First-principles data

Compound; Symmetry; Method; Remark; Magnetic moment [μB per atom]
ScTiNi2Si2; Pmn21; r2SCAN; -; 0.0
Ac2Te2Se; R-3m; r²SCAN+rVV10; -; 0.0
V₃Mo₂O₆; C2/m; r²SCAN+U; -; 0.3
LiCaIr; F-43m; r2SCAN; -; 0.0
MgVS₂; R3̄m; r2SCAN; -; 0.0
Ta2WOs3Si3; Ima2; PBE; -; 0.0
Sr₂Fe₃O₃S₂; Pbam; r2SCAN; -; 0.0
LiPd₂Tl; Fm3̄m; PBE; -; 0.0
Nb₃GeN; Cmcm; r2SCAN; -; 0.0
GaOF; P4₁2₁2; r2SCAN; -; 0.0
CoNi₅; R32; r2SCAN; -; 0.9
Na₄W₅O₁₆; I4/mmm; r2SCAN; -; 0.0
Bi₇O₆S₂F₅; I4mm; r²SCAN+rVV10; -; 0.0
MnFe₃Ge₂; P6̄2m; r2SCAN; -; 1.6
NaLi(BF₄)₂; P3̄m1; PBE; -; 0.0
K₂NaTlBi₂; Ibam; r²SCAN+rVV10; -; 0.0
HfMn₃RuRh₃; R3̄m; r2SCAN; -; 1.6
BaHgSe₂; Pmc2₁; HSEsol; -; 0.0
PrB₂O₄Cl; P1̄; r²SCAN+rVV10; 4f moments left out; 0.0
AgNbO₃; R3̄; r²SCAN+U; -; 0.0
MnVO₃(AsO₄); P1; r²SCAN+U; -; 0.0
PbCuVO4(OH); Pnma; r2SCAN; -; 0.0
Li₂Ni₃O₆; C2/m; r²SCANh; -; 0.0
Li₄GeO₄; P4̄2₁c; r2SCAN; -; 0.0
Tl₂PdBr₅Cl; Cm; r²SCAN+rVV10; -; 0.0
Fe3PdB2; Fmm2; r2SCAN; -; 1.3
AgPdO2; P2/m; r²SCAN+rVV10; -; 0.0
Cu(NO₃)₂; C2/c; r²SCAN+rVV10; -; 0.0
TlMgCl₃; Pnma; r²SCAN+rVV10; -; 0.0
MgCoH₇; C2/c; PBEsol; -; 0.0
ZrPtSn; P-62c; r2SCAN; -; 0.0
beta-Ta₂H; -; r2SCAN; -; 0.0